DFT results

With PBEsol, we obtain for the (110) surface of tetragonal CrMo$_{4}$Ta$_{3}$ (space group P4/mmm) (film 11.1 angstroms in thickness) a γ$_{surf}$ of 2.94 J/m². With r2SCAN, we obtain for the (110) surface of tetragonal Ga$_{2}$Mg$_{4}$N (space group I4$_{1}$/amd) (film 4.5 angstroms in thickness) an average nearest-neighbor distance of 2.201 Å, a film thickness t from the outermost nuclear positions of 3.658 Å and a minimum nearest-neighbour distance of 1.984 Å. Calculations on Mo7WCr (space group Fmm2) with r2SCAN yield a calculated bandgap energy of 0.00 eV. With AM05, we obtain for Zn on the Nb site in monoclinic indium niobate (sublattice concentration 1/4) a net spin magnetic moment per cell of 3 μ_B and a maximum local spin moment of 0.602 μ_B.